- bare Ru(0001), F atom (bonded to Hf) of intact adsorbed HfF4, coverage 0.99 per nm²: RPBE ΔSCF on r²SCAN+rVV10 geometries (remark: not checked against measurements) F 1s binding energy shift relative to F bonded to Hf in gas-phase HfF$_{4}$ (work function of the adsorbate-free surface added) -3.22 eV
- bare monoclinic HfO2(-111), F atom (bonded to 2 Hf of the surface) of the adsorbed product of the step MoF6 → MoF5* + F*, coverage 0.76 per nm²: HSE06 ΔSCF on r²SCAN+rVV10 geometries (remark: not checked against measurements; the product may have lower forms) F 1s binding energy shift relative to F bonded to Mo in gas-phase MoF$_{6}$ -2.98 eV
- AlN(10$\bar{1}$0) slab with each top Al terminated by a single NH$_{2}$ and each top N by a single H, F atom (in F5W; bonded to W; accepting 2 H bonds from N; one of 4 alike) of the adsorbed product of the step N-H* + WF6 → N-WF5* + HF, coverage 1.08 per nm²: HSE06 ΔSCF on r²SCAN+rVV10 geometries (remark: not checked against measurements; the product may have lower forms) F 1s binding energy shift relative to F bonded to W in gas-phase WF$_{6}$ -4.81 eV
- hydroxyl-terminated α-Al$_{2}$O$_{3}$(0001) at a bridging OH coverage of 15.3 nm⁻², F atom (in F5Mo; bonded to Mo; accepting an H bond from O; one of 4 alike) of the adsorbed product of the step O-H* + MoF6 → O-MoF5* + HF, coverage 0.73 per nm²: HSE06 ΔSCF on r²SCAN+rVV10 geometries (remark: not checked against measurements; the product may have lower forms; less sure, as electrons probably drifted into a level that the hole pulls down) F 1s binding energy shift relative to F bonded to Mo in gas-phase MoF$_{6}$ -3.30 eV
- clean (001) face of TiSi$_{2}$ in the C54 structure, F atom (bonded to C; one of 3 alike) of intact adsorbed CF3COOH, coverage 0.64 per nm²: PBEsol ΔSCF on r²SCAN+rVV10 geometries (remark: not checked against measurements; the thin slab distorts; the surface is metastable, as it has a lower form) F 1s binding energy shift relative to F bonded to C in gas-phase CF$_{3}$COOH (work function of the adsorbate-free surface added) -2.27 eV
- Mo(110) with one threefold-site O atom per two top-layer Mo atoms (2×1 periodicity), F atom (bonded to 3 Mo of the surface) of reacted SiF4 (split into F3Si (on O) and F (on Mo)), coverage 0.89 per nm²: PBEsol ΔSCF on r²SCAN+rVV10 geometries (remark: not checked against measurements; other products may be lower) F 1s binding energy shift relative to F bonded to Si in gas-phase SiF$_{4}$ (work function of the adsorbate-free surface added) -4.94 eV
- alpha-quartz SiO2 (P3221), S on O's site next to interstitial F, charge -1, atom: F with 1 Si at 1.68 Å, part of the defect: HSE06 ΔSCF on r²SCAN geometries (remark: such values missed their lab check, which had only other elements) F 1s core-level binding energy shift relative to substitutional F on the O site in charge state +1 -6.69 eV
- RuAl(110) (clean surface), F atom (in FS; bonded to S) of reacted SF4 (split into FS (on Ru), F (on Al) and 2 × F (on Al and Ru)), coverage 1.00 per nm²: PBEsol ΔSCF on r²SCAN+rVV10 geometries (remark: not checked against measurements; other products may be lower) F 1s BE shift (adsorbate-free surface's work function added, ref. average of the inequivalent S-bonded F atoms in SF$_{4}$ gas) -5.40 eV